Cr2AlMnSe6 [R3], 300 K; DFT-r2SCAN; phonon frequency below which 50% of the heat is carried for a grain size of 100 nm 63 1/cm; phonon frequency below which 90% of the heat is carried for a grain size of 100 nm 131 1/cm
MoMnSe4 [P-6m2], 600 K; r2SCAN+rVV10; v_median of heat carriers along the axis of largest κ 2.3 km s⁻¹; median lifetime of heat-carrying phonons along the direction of highest thermal conductivity 16 ps
crednerite (MnCuO2), 300 K; r2SCAN+U; median group velocity v_g of the heat carriers in the most thermally resistive direction 2.0 km s⁻¹; median lifetime of heat-carrying phonons along the direction of lowest thermal conductivity 26 ps
BeHgSe2 [Pna2_1], 300 K; DFT-r2SCAN; median MFP of heat-carrying phonons 85 nm; median phonon group velocity (heat-carrying modes) 1.7 km s⁻¹; median relaxation time τ of the heat carriers 42 ps
cinnabar (HgS), p-type transport; HSE06 + SOC; thermoelectric power at 600 K and a carrier density of 1e+18 cm⁻³ 713 uV/K; thermoelectric power at 600 K and a carrier density of 1e+19 cm⁻³ 515 uV/K; thermoelectric power at 600 K and a carrier density of 1e+20 cm⁻³ 318 uV/K; thermoelectric power at 600 K and a carrier density of 1e+21 cm⁻³ 132 uV/K
LiSi2B [P4_2/nmc], 600 K; DFT-r2SCAN; phonon frequency below which 50% of the heat is carried for a grain size of 100 nm 126 1/cm; phonon frequency below which 90% of the heat is carried for a grain size of 100 nm 235 1/cm
AlInAg2Se4 [I-4], 300 K; r2SCAN+rVV10; cubic force at classical thermal amplitudes (% of harmonic) 22; 4ph percentage of the scattering rate of heat-carrying modes 38; wave-like tunneling share of κ_L in percent 24
Al2AsP [I-42d], p-type transport; r2SCAN + SOC; thermoelectric power at 600 K and a carrier density of 1e+18 cm⁻³ 656 uV/K; thermoelectric power at 600 K and a carrier density of 1e+19 cm⁻³ 459 uV/K; thermoelectric power at 600 K and a carrier density of 1e+20 cm⁻³ 269 uV/K; thermoelectric power at 600 K and a carrier density of 1e+21 cm⁻³ 113 uV/K
Bi3AsSe3 [P2_1/m], conduction electrons; HSE06 + SOC; thermoelectric power at 600 K and a carrier density of 1e+18 cm⁻³ -41 uV/K; thermoelectric power at 600 K and a carrier density of 1e+19 cm⁻³ -127 uV/K; thermoelectric power at 600 K and a carrier density of 1e+20 cm⁻³ -131 uV/K; thermoelectric power at 600 K and a carrier density of 1e+21 cm⁻³ -58 uV/K
monoclinic double perovskite MoCaSr2O6; DFT-r2SCAN; ε_s 22.7
Al5AgSe8 [P-42m]; r2SCAN+rVV10; vib. free energy (50 K) 37 meV atom⁻¹; vib. free energy (100 K) 32 meV atom⁻¹; vib. free energy (200 K) 13 meV atom⁻¹; vib. free energy (298 K) -16 meV atom⁻¹; vib. free energy (600 K) -146 meV atom⁻¹; vib. free energy (1000 K) -378 meV atom⁻¹
Au2ZnO4 [I4_1/amd]; DFT-r2SCAN; wavenumber of the highest-lying longitudinal polar phonon 702 1/cm
AlGaMnSe4 [I-4]; r2SCAN+rVV10 and HSE06; wavenumber of the highest-lying longitudinal polar phonon 385 1/cm
HfAuGa [F-43m], at 600 K; DFT-r2SCAN; median MFP of heat-carrying phonons 53 nm; median phonon group velocity (heat-carrying modes) 2.2 km s⁻¹; median relaxation time τ of the heat carriers 19 ps
AlFeF5 [Immm]; r2SCAN+U; first-neighbor distance r(Al–F) 1.78 Å; first-neighbor distance r(Fe–F) 1.95 Å
Mn3Sr5O12F [P6_3/m]; r2SCAN+U; root-mean-square displacement of Sr along one axis at 298 K 0.095 Å; root-mean-square displacement of Mn along one axis at 298 K 0.079 Å; root-mean-square displacement of O along one axis at 298 K 0.117 Å; root-mean-square displacement of F along one axis at 298 K 0.148 Å